r²SCAN predicts that a Cl_Ni substitutional defect at the Σ9 (221)[11̄0] symmetric tilt GB in NiAl (CsCl type) (segregation site: most open Ni, boundary area per solute atom = 0.74 nm²) (remark: not checked against measurements) has an energy of the segregated solute minus that of the solute on a substitutional site in bulk NiAl of -1.14 eV.